Calculated properties

Compound, Functional, Remark, Reaction energy (each species adsorbed separately) [eV]
cyclo[CH2CH2CH2CH2CH2]* + * → cyclo[CH2CH2CH2CH2CH]* + H* over Mo(110), RPBE//rev-vdW-DF2, not checked against measurements, -0.23
bond scission of adsorbed SiH2OH that gives SiHOH* and H* on ruthenium (0001), optB88-vdW//rev-vdW-DF2, not checked against measurements; a bond is so stretched that an adsorbate may be little more than its pieces, -0.32